LDA (VWN) predicts that ordered AuCd0.5Zn0.5 (space group I4/mmm, no. 139) (remark: doubtful: it includes the strain energy of another functional's geometry) has a relative energy vs. the P4/mmm polymorph of 53.67 meV/atom.

LAK predicts that CoNi (space group R-3m, no. 166) (remark: doubtful: it includes the strain energy of another functional's geometry) has a relative energy vs. the P4/mmm polymorph of 39.95 meV/atom.

OFR2 predicts that Pb2HfNbO6 (space group Fm-3m, no. 225) (remark: doubtful: it includes the strain energy of another functional's geometry) has a relative energy vs. the P4/mmm polymorph of 5.94 meV/atom.

AM05 predicts that BaSrCo2O6 (space group P4/mmm) (started as P4/m) (remark: doubtful: it includes the strain energy of another functional's geometry) has a relative energy vs. the P4/mmm polymorph of 0.01 meV/atom.

PET-MAD-S 1.6 (machine-learned potential) predicts that Y2ZnIn (space group Imm2, no. 44) has a relative energy vs. the P4/mmm polymorph of 85.59 meV/atom.

PET-OMat-S (machine-learned potential) gives rock salt LaSb a relative energy vs. the P4/mmm polymorph of -259.8 meV/atom.